Simulation summary

With DFT (PBEsol), we obtain for a sheet of AlGaMnS4 (using the MnGaAlSe4 cell parameters) a net magnetic moment of 0.65 μB/atom.
With PW91, we obtain for fcc Fe (Fm-3m) (remark: not the ground state) a net magnetic moment of 1.01 μB/atom. Measurements on Fe (fcc, Fm-3m) find a saturation moment per atom of 2.5 μB (film, metastable fcc, epitaxial, high-spin, lattice constant 3.65 A).
With PBE+U, we obtain for V2HfCaO8 (I-4m2) a net magnetic moment of 0.00 μB/atom.
Calculations on AlFe2Ru3O9 (Cmmm) with DFT (PBEsol) (remark: not the ground state; doubtful) yield a net magnetic moment of 0.61 μB/atom.
With rev-vdW-DF2, we obtain for CdI2-type cobalt dibromide ((0001)-layered antiferromagnetic order) a net magnetic moment of 0.00 μB/atom.
Calculations on IrCoAl2 (P4/mmm) (+3.6% uniaxial strain along [001]) with DFT (PBE) yield a net magnetic moment of 0.08 μB/atom.
With r2SCAN+rVV10, we obtain for rutile manganous fluoride a net magnetic moment of 0.00 μB/atom.
With HSE03, we obtain for VSn2S6 (P-3m1) a net magnetic moment of 0.11 μB/atom.
Calculations on Na2CuFeF6 (P21/c) with PBE+U yield a net magnetic moment of 0.30 μB/atom.
With DFT (PBEsol), we obtain for V2TiHfO8 (Pm) a net magnetic moment of 0.17 μB/atom.
Calculations on TiFeLaSrO6 (F-43m) (uniaxially strained by -1.5% along [111]) with LAK yield a net magnetic moment of 0.24 μB/atom.
With PBE+D3(BJ), we obtain for ReMo2TiS8 (P3m1) a net magnetic moment of 0.03 μB/atom.